Calculated properties

Crystal  Symmetry  Case  Theory  Substitution energy [eV]
Be2ZnSe3  Cc, #9  Sb substituting for Se (Sb_Se) (site 1 of 3), on 1 of 18 sublattice sites  DFT (PBEsol)  3.13